r²SCAN+rVV10//rev-vdW-DF2 gives the reaction HCOOH* → COOH* + H* on Ir(211) precovered with 1.6 (EtCp) per nm² (1.82 nm² cell) (remark: the same calculation in rev-vdW-DF2 missed its lab check on clean surfaces' barriers; any barrier to entering the layer is left out) an energy of the transition state relative to the gas-phase reactant of -0.98 eV.
RPBE//rev-vdW-DF2 predicts that the reaction HCOOH* → COOH* + H* on Mo(110) precovered with 3.6 PF3 per nm² (1.12 nm² cell) (remark: any barrier to entering the layer is left out) has an energy of the transition state relative to the gas-phase reactant of -0.44 eV.
rev-vdW-DF2 predicts that the dissociation step Si2H6(ad) → 2 SiH3(ad) on Ru(0001) initially covered with 2.5 × 10¹⁴ acac per cm² (1.59 nm² cell, acac: acetylacetonate) (remark: this method missed its lab check on clean surfaces' barriers; any barrier to entering the layer is left out) has an energy of the transition state relative to the gas-phase reactant of -3.67 eV.
RPBE//rev-vdW-DF2 predicts that the elementary step *CH3CH2OH → *CH3CH2O + *H on Rh(111) in the presence of 1.9 adsorbed MeCp per nm² (surface cell area 1.57 nm²) (remark: any barrier to entering the layer is left out) has an energy of the transition state relative to the gas-phase reactant of 1.00 eV.